r²SCAN predicts that cubic CaPt$_4$Au [F-43m, No. 216] has a volume per atom of 17.8 Å³/atom.
r²SCAN predicts that tetragonal ZnIn$_4$ [I4/mmm, No. 139] has a volume per atom of 23.9 Å³/atom.
r²SCAN predicts that orthorhombic Sr$_3$Ga$_2$Si [Pnma, No. 62] has a volume per atom of 30.5 Å³/atom.
r²SCAN+U+rVV10 predicts that triclinic KCu$_2$PdBr$_8$ [P-1, No. 2] has a volume per atom of 29.1 Å³/atom.